Calculated properties

r2SCAN+rVV10 run on initially clean Cu2O(111) with 2.4 nm⁻² of O replaced, each by 2 Cl, 1.24 nm² cell (remark: a rebuilt layer, which a real surface needn't reach; from a provisional projection) finished: mean ICOHP of the intact back bonds to Cu before the modification (lifted surface Cu bonded to 3 Cl of the added atoms) = -1.32 eV, mean ICOHP of the intact back bonds to Cu after the modification (lifted surface Cu bonded to 3 Cl of the added atoms) = -0.70 eV